First-principles data

Compound & Case & Method & Remark & Result \\
\hline
N_O near the Al$_{2}$O$_{3}$/Al$_{0.25}$Ga$_{0.75}$N(0001) interface & 2.9 Å inside the a-Al$_{2}$O$_{3}$ layer, measured from interface 2 with the N-face (000$\bar{1}$) of Al$_{0.25}$Ga$_{0.75}$N, site bonded to 3 Al atoms & HISS & one site in one model; not converged with the cell's size; its depth differs with its charge; the same calculation in HSE06 missed its lab check & (+2/0) charge transition level above the VBM of Al$_{0.25}$Ga$_{0.75}$N 1.40 eV \\
an O vacancy near the interface of SiO2 on the polar faces of Al0.25Ga0.75N & 1.0 Å into the amorphous SiO2 from interface 1, the metal face, (0001), of Al0.25Ga0.75N against SiO2, at a site bonded to 1 Al + 1 Si & HISS & one site in one model; a metastable level in HSE06; the same calculation in HSE06 missed its lab check & (+1/0) charge transition level above the VBM of Al$_{0.25}$Ga$_{0.75}$N 2.35 eV \\